Formula; Space group; Theory; Result
HfAg2In; F-43m; PET-OMAD-S (machine-learned potential); "Hill-averaged shear modulus G_H 17.00 GPa; VRH Young's modulus 48.41 GPa; C11 108.3 GPa; C12 105.0 GPa; C44 49.07 GPa; Poisson's ratio from the Hill-averaged bulk and shear moduli 0.424"
Bi1 Cd1 F8 Sb1; Cm, No. 8; rVV10; "Hill-averaged shear modulus G_H 18.62 GPa; VRH Young's modulus 48.74 GPa; Poisson's ratio from the Hill-averaged bulk and shear moduli 0.309"
magnesium tungsten selenide (MgWSe₄); P2/c, No. 13; PET-OMat-S (machine-learned potential); "Hill-averaged shear modulus G_H 11.02 GPa; VRH Young's modulus 30.76 GPa; Poisson's ratio from the Hill-averaged bulk and shear moduli 0.396; longitudinal wave velocity of the polycrystalline aggregate 3.268 km s⁻¹; polycrystalline shear wave velocity 1.355 km s⁻¹; Debye characteristic temperature from elastic data 157.9 K"
BaGeF; R-3m; SevenNet-l3i5 (machine-learned potential); "Hill-averaged shear modulus G_H 14.19 GPa; VRH Young's modulus 38.63 GPa; Poisson's ratio from the Hill-averaged bulk and shear moduli 0.361; longitudinal wave velocity of the polycrystalline aggregate 3.619 km s⁻¹; polycrystalline shear wave velocity 1.689 km s⁻¹; Debye characteristic temperature from elastic data 192.4 K"
PtCuAgZn intermetallic; P4mm, No. 99; PET-MAD-S 1.6 (machine-learned potential); "Hill-averaged shear modulus G_H 39.13 GPa; VRH Young's modulus 106.5 GPa; C11 172.4 GPa; C12 98.05 GPa; C13 121.0 GPa; C33 129.8 GPa"
Ca1 Cl3 P1 Zn2; Pm, No. 6; PET-OMAD-S+D3(BJ) (machine-learned potential); "Hill-averaged shear modulus G_H 13.70 GPa; VRH Young's modulus 36.47 GPa; Poisson's ratio from the Hill-averaged bulk and shear moduli 0.331; longitudinal wave velocity of the polycrystalline aggregate 4.113 km s⁻¹; polycrystalline shear wave velocity 2.067 km s⁻¹; Debye characteristic temperature from elastic data 243.4 K"
strontium tin selenide (Sr₂SnSe₃); P3̄m1, No. 164; MACE-MPA-0 (machine-learned potential); "Hill-averaged shear modulus G_H 25.67 GPa; VRH Young's modulus 64.08 GPa; C11 75.97 GPa; C12 22.21 GPa; C13 30.38 GPa; C33 63.79 GPa"
Li2InCl3; Immm; PET-MAD-S 1.6 (machine-learned potential); "Hill-averaged shear modulus G_H 12.17 GPa; VRH Young's modulus 31.78 GPa; Poisson's ratio from the Hill-averaged bulk and shear moduli 0.305; longitudinal wave velocity of the polycrystalline aggregate 3.868 km s⁻¹; polycrystalline shear wave velocity 2.047 km s⁻¹; Debye characteristic temperature from elastic data 241.7 K"
As3 Ga8 P1 Sb4; R3m, No. 160; PBEsol; "Hill-averaged shear modulus G_H 35.98 GPa; VRH Young's modulus 89.86 GPa; C11 112.8 GPa; C12 34.90 GPa; C13 29.77 GPa; C33 122.3 GPa"
MoIrNiZn intermetallic; I4̄m2, No. 119; SevenNet-l3i5 (machine-learned potential); "Hill-averaged shear modulus G_H 56.58 GPa; VRH Young's modulus 155.3 GPa; C11 219.4 GPa; C12 177.1 GPa; C13 193.1 GPa; C33 295.1 GPa"
ordered InAs₀.₆Sb₀.₄; Imm2, No. 44; PBEsol; "Hill-averaged shear modulus G_H 23.78 GPa; VRH Young's modulus 61.50 GPa; Poisson's ratio from the Hill-averaged bulk and shear moduli 0.293; Vickers hardness (empirical model) 3.591 GPa; longitudinal wave velocity of the polycrystalline aggregate 3.791 km s⁻¹; polycrystalline shear wave velocity 2.052 km s⁻¹"
Zr3InC; Pm-3m; PET-MAD-S 1.6 (machine-learned potential); "Hill-averaged shear modulus G_H 64.59 GPa; VRH Young's modulus 165.9 GPa; C11 232.7 GPa; C12 75.67 GPa; C44 56.68 GPa; Poisson's ratio from the Hill-averaged bulk and shear moduli 0.284"
Cd5 Mg1 S4 Te2; P1, No. 1; PBEsol; "Hill-averaged shear modulus G_H 16.04 GPa; VRH Young's modulus 43.65 GPa; Poisson's ratio from the Hill-averaged bulk and shear moduli 0.361; longitudinal wave velocity of the polycrystalline aggregate 3.862 km s⁻¹; polycrystalline shear wave velocity 1.802 km s⁻¹"
CsCl-type ScIr; -; PBEsol; "Hill-averaged shear modulus G_H 63.52 GPa; VRH Young's modulus 170.9 GPa; C11 233.5 GPa; C12 158.8 GPa; C44 90.69 GPa; Poisson's ratio from the Hill-averaged bulk and shear moduli 0.345"
TiWRu6; P4/mmm; PET-OMAD-S (machine-learned potential); "Hill-averaged shear modulus G_H 124.8 GPa; VRH Young's modulus 325.8 GPa; C11 397.4 GPa; C12 222.9 GPa; C13 222.0 GPa; C33 381.3 GPa"
Br3 Cl2 I1 Y2; P1, No. 1; rVV10; "Hill-averaged shear modulus G_H 5.45 GPa; VRH Young's modulus 14.16 GPa; maximum zone-centre vibrational frequency of the computational cell 251.9 1/cm; YClBr₂–YClI₂ mixing energy (C2/m endmembers as reference) 2.705 meV/atom; Poisson's ratio from the Hill-averaged bulk and shear moduli 0.298"